Computed values

1. Hf2NbGa2 intermetallic (space group P4/mbm), constrained to the Ta2NbGa2 lattice: SCAN+rVV10 electronic DOS in a window of about ±0.2 eV centered on the Fermi energy 0.734 states/eV per atom
2. calcium platinum selenide CaPtSe3 (space group P63/mmc): SCAN electronic DOS in a window of about ±0.2 eV centered on the Fermi energy 0.086 states/eV per atom
3. Ti4O5 (space group I4/m): MS0 electronic DOS in a window of about ±0.2 eV centered on the Fermi energy 0.411 states/eV per atom
4. BaNiCu2 intermetallic (space group R3m), (0001)-plane biaxial strain: +2%: GGA-PBEsol electronic DOS in a window of about ±0.2 eV centered on the Fermi energy 0.560 states/eV per atom, Fermi-surface average of v_F 4.953 10⁵ m/s, E_strained − E_unstrained 8.783 meV atom⁻¹, mean in-plane stress σ_∥ (positive = tensile) 3.546 GPa